r2SCAN+rVV10 run on PdNiGe (space group P4/nmm), -1% uniaxial strain along [001] finished: atomic volume = 13.3 Å^3/atom
MACE-MPA-0 (machine-learned potential) run on triclinic Cd-Al compound CdAl5 (space group No. 2) (remark: doubtful) finished: atomic volume = 17.6 Å^3/atom